DFT results

RPBE on rescaled r2SCAN geometries gives the interstitial-substitutional H-P pair (P on the Mo site) in cubic Mo (molybdenum) (space group Im$\bar{3}$m) (108-site supercell, 4.21 Å apart, sharing 1 host neighbour, H beside 4 Mo) (remark: not checked against measurements; may not be converged with the k-mesh) a binding energy (positive if they attract) of 0.033 eV.

RPBE on rescaled r2SCAN geometries gives a pair of substitutional rhodium (replacing copper) and interstitial nitrogen atoms in cubic Cu (copper) (space group Fm$\bar{3}$m) (108-site supercell, 3.09 Å apart, sharing 3 host neighbours, N beside 6 Cu) (remark: not checked against measurements) a binding energy (positive if they attract) of -0.067 eV.

PBEsol on rescaled r2SCAN geometries gives the Mn-O pair (Mn on Ru's site and interstitial O) in Ru (space group P63/mmc) (96-site supercell, 2.81 Å apart, sharing 3 host neighbours, O beside 4 Ru) (remark: not checked against measurements; the functionals find different magnetic states; may not be converged with the k-mesh) a binding energy (positive if they attract) of -0.034 eV.